Calculated properties

formula; symmetry; case; method; remark; result
N2SiZn; #160; biaxial ε_∥ = -1.5%, (10-10) plane; ωB97X; -; calculated band gap 7.2 eV
magnesium cadmium selenide (MgCdSe2); #8; pressure: 1 GPa; HSE06 hybrid DFT; -; calculated band gap 2.5 eV
GePb2S2Se; #139; cell parameters taken from Pb2SnS2Se; HSE06 hybrid DFT; -; calculated lowest direct band-gap energy E_dir 1.053 eV
LaMgNi2Ga2; P-3m1; at 3 GPa; GGA-PBEsol; -; lowest q = 0 optical phonon frequency ν_opt (minus sign if imaginary) 86.42 cm⁻¹
F6O2PSb; #2; -; SevenNet-l3i5+D3(BJ) (machine-learned potential); -; volume 15 Å³ per atom
intermetallic SrTiPt2Sn; #119; -; r2SCAN meta-GGA; without LO-TO splitting; highest phonon wavenumber at q = 0 (without LO–TO splitting) 225 cm⁻¹
H2SeSr2; #139; cell parameters taken from Sr2TeH2; r2SCAN meta-GGA; -; "average distance from each atom to its closest neighbor 2.713 Å; mean distance d_avg of the 20 nearest atoms from the Se site 3.770 Å"
GaN2Sb; #160; -; r2SCAN meta-GGA; doubtful: it relaxed to a cell whose proportions differ from the given one's by over 8%; lowest q = 0 optical phonon frequency ν_opt (minus sign if imaginary) -27.59 cm⁻¹